First-principles data

crystal  symmetry  system  method  remark  result  observed
monoclinic Na2YScSe4  P2/m, #10  -  PET-OMAD-S (machine-learned potential)  -  ΔH_f -1.6 eV atom⁻¹  -
Sc2Zr2BiAs  I4mm  Sn substituting for Bi, 1 in 5  PET-OMat-S (machine-learned potential)  -  substitutional energy -0.3 eV  -
Hf5Zr2C3N4  Cm  Bi substituting for Zr (next to 3 C and 3 N), 1 in 6  r2SCAN+D3(BJ)  doubtful: it includes the strain energy of another functional's geometry  substitutional energy 7.2 eV  -
rhombohedral Pb3SnS3Se(11-20)  R3m, #160  film thickness 10.4 Å  HISS+SOC  doubtful: the cell's symmetry or starting geometry may have kept it from a lower structure  ionization potential (IP) 5.0 eV  -
L12 NbRu3  Pm-3m, #221  Sc_Nb defect, 1 of 8 replaced  OFR2  -  electronic density of states near the Fermi level (within about 0.4 eV) 1.168 states/eV per atom  -
trigonal NbCoTe2  P3m1, #156  neutral Co_Nb defect, supercell size: 36 atoms  DD-RSH-CAM  doubtful: the run may have ended in a false, metastable or unconverged electronic or spin state  calculated largest gap near E_F 0.228 eV; net spin magnetic moment per cell 4 μB; largest local magnetic moment (spin contribution) 2.105 μB  -
orthorhombic Fe3O4  Amm2, #38  Zr_Fe defect (site 1 of 2), 1 of 18 replaced  HSEsol  -  net spin magnetic moment per cell 4 μB; largest local magnetic moment (spin contribution) 4.070 μB  -
tetragonal CaRuB  P4/nmm, #129  neutral v_B defect, supercell size: 24 atoms  MVS  -  electronic density of states near the Fermi level (within about 0.4 eV) 0.652 states/eV per atom  -
Mg2ScWO6  R3  -  DFT-PBEsol  -  electronic density of states near the Fermi level (within about 0.4 eV) 0.537 states/eV per atom  -
orthorhombic CrCo  Pmma, #51  -  PBEsol+DMFT  -  long-time d-shell moment in the paramagnet (maximum over sites) 0.320 μB; largest instantaneous d-shell magnetic moment 2.040 μB; mass enhancement m*/m 1.410  -
monoclinic Ir3Zn7(100)  C2/m, #12  film thickness 6.7 Å  DFT-HSE06  -  vacuum work function 4.7 eV  -
hexagonal Zr6GeBi2(10-10)  P-62m, #189  film thickness 6.6 Å  DFT-r2SCAN  -  vacuum work function 3.7 eV  -
rhombohedral Hf2MoFe3  R-3m, #166  neutral Mo_Fe defect, supercell size: 24 atoms  DFT-PBEsol  not the ground state  electronic density of states near the Fermi level (within about 0.4 eV) 1.042 states/eV per atom; near-E_F spin polarization -13.27 %; net spin magnetic moment per cell 6.469 μB; largest local magnetic moment (spin contribution) 0.866 μB  -
Ti5Mo3N4  Pmm2  -  DFT-r2SCAN  -  electronic density of states near the Fermi level (within about 0.4 eV) 0.609 states/eV per atom  -
tetragonal Zr4TiIn3(100)  I4/mmm, #139  film thickness 8.7 Å  DFT-r2SCAN  -  electronic density of states near the Fermi level (within about 0.2 eV) 1.026 states/eV per atom  -
rhombohedral La2ScAlO6  R-3, #148  -  HSE06+BSE  doubtful  ground-state direct-exciton binding energy 0.583 eV; lowest bright exciton energy 5.640 eV; BSE refractive index at 589 nm 2.176  -
rhombohedral Sc7BCl12  R-3, #148  Hf_Sc defect (next to 6 Cl), 1 of 14 replaced  DFT-HSE06  doubtful: it includes the strain energy of another functional's geometry  substitutional energy 2.0 eV  -
orthorhombic ScIn2S4  Imma, #74  neutral Sc_In defect (4-fold site), 28-site supercell, all Δμ = 0 relative to the elemental phases  DFT-HSE06  doubtful: it includes the strain energy of another functional's geometry  E_form -3.0 eV  -
SrCuGa2Al  I-4m2  -  r2SCAN+SOC  -  calculated band gap E_g 0.0 eV  -
monoclinic Ag5Zn2Ga4  C2/m, #12  -  DFT-PBEsol  -  lowest zone-center optical phonon frequency (negative if imaginary) 45.98 cm^-1  -
tetragonal CdSnS2  P4/mmm, #123  -  r2SCAN+rVV10  -  cell length a 3.963 Å; c lattice constant 5.582 Å  -
Ga2PSb  -  (010) film, about 7 Å thick ({11-20} on the underlying hexagonal axes)  DFT-PBEsol  -  cell length a 6.338 Å; cell length b 7.108 Å; mean distance to the closest neighbouring atom 2.527 Å; separation of the outermost nuclei along the surface normal 5.601 Å  -
rhombohedral In3AlSb4  R3m, #160  Si_Sb defect (site 4 of 4), 1 of 16 replaced  DFT-HSE06  doubtful: it includes the strain energy of another functional's geometry  substitutional energy 1.4 eV  -
monoclinic MgPd2Ag6  C2/m, #12  -  r2SCAN-L  -  electronic density of states near the Fermi level (within about 0.2 eV) 0.279 states/eV per atom  -
monoclinic Sc8Te9Se3  Pm, #6  -  PET-MAD-S 1.6 (machine-learned potential)  -  θ_D from the mean sound velocity 224.5 K  -
monoclinic LaY2ScP4  P2/m, #10  neutral Sc_i defect, supercell size: 32 atoms  AM05  -  electronic density of states near the Fermi level (within about 0.4 eV) 0.259 states/eV per atom  -
orthorhombic Co5PdNi6  Cmmm, #65  neutral v_Co defect (site 1 of 3), supercell size: 36 atoms  DFT-HSE06  -  electronic density of states near the Fermi level (within about 0.4 eV) 0.292 states/eV per atom; near-E_F spin polarization -31.81 %; net spin magnetic moment per cell 43.36 μB; largest local magnetic moment (spin contribution) 2.290 μB  -
InCu3O2  Cmce  -  DFT-HSE06  -  calculated band gap E_g 0.0 eV  -
trigonal SiC  P3m1, #156  -  GW (G0W0@HSE06)  -  calculated largest gap near E_F 2.789 eV; calculated HOMO-LUMO gap 2.789 eV  SiC (phase not stated): band gap = 2.86 eV (indirect)
PbSn2S2Se  Cmc21  (110) surface, 5.7 Å film  PET-MAD-S 1.6 (machine-learned potential)  -  surface energy γ 0.1 J m⁻²  -
orthorhombic LaPd4Al  Cmmm, #65  neutral v_La defect, 36-site supercell, all Δμ = 0 relative to the elemental phases  DFT-HSE06  doubtful: it includes the strain energy of another functional's geometry  E_form 4.8 eV  -
cubic ScAu2Zn(110)  Fm-3m, #225  film thickness 6.9 Å  DFT-r2SCAN  -  surface energy γ 1.1 J m⁻²  -